[rev-vdW-DF2] CCH2CHC adsorbed on Ir(211) with an O precoverage of 3.7 nm⁻², in-plane cell area 1.09 nm²: minimum adsorbate–surface C–Ir distance = 1.94 Å, longest C-C bond length in the adsorbate = 1.51 Å, r_max(C–H), adsorbate-internal bonds = 1.11 Å